DFT results

Calculations on MAX-phase Cr2AlC with DFT (r2SCAN) yield a thermal pressure coefficient along the a axis at 300 K of 4.3 MPa/K, a thermal pressure coefficient along the b axis at 300 K of 4.3 MPa/K and a temperature derivative of thermal pressure in the c direction at 300 K of 4.5 MPa/K.

With r2SCAN+rVV10, we obtain for orthorhombic GeS (Pnma) a thermal pressure coefficient along the a axis at 300 K of 0.85 MPa/K, a thermal pressure coefficient along the b axis at 300 K of 1.7 MPa/K and a temperature derivative of thermal pressure in the c direction at 300 K of 0.90 MPa/K.

Calculations on D022 Mn3Ge with DFT (r2SCAN) yield a thermal pressure coefficient along the a axis at 300 K of 6.0 MPa/K, a thermal pressure coefficient along the b axis at 300 K of 6.0 MPa/K and a temperature derivative of thermal pressure in the c direction at 300 K of 6.1 MPa/K.

Calculations on ScGe2 (Cmcm) with DFT (r2SCAN) yield a thermal pressure coefficient along the a axis at 300 K of 4.2 MPa/K, a thermal pressure coefficient along the b axis at 300 K of 2.9 MPa/K and a temperature derivative of thermal pressure in the c direction at 300 K of 4.0 MPa/K.